[optB88-vdW] yttrium palladium phosphide (YPd4P2) [#136], neutral interstitial Y, 28-atom cell: density of states within about 0.4 eV of the Fermi energy = 0.417 states/eV per atom
[HSE06+D3] Hf3Zr2S4Se6 [#8], sheet, 2 layers: energy of cleavage = 0.25 J m⁻²